First-principles data

Calculations on RhTi4Al5 (space group P4/mmm) with r2SCAN+SOC yield a calculated band gap of 0.00 eV.
Calculations on C2N2S2Se (space group Pnma) with r2SCAN+D4 yield a calculated band gap of 2.38 eV.